With r2SCAN+rVV10, we obtain for Mg-Hf co-doped wurtzite Al₀.₇₅Sc₀.₂₅N with 4.17% Mg and 4.17% Hf on the cation sites (fully relaxed, single Al₃₂Sc₁₂Hf₂Mg₂N₄₈ SQS) a mean Bader charge of Al of 2.49 e, a mean Bader charge of Hf of 2.32 e, a mean Bader charge of Sc of 1.89 e, a mean Bader charge of Mg of 1.69 e and a mean Bader charge of N of -2.30 e.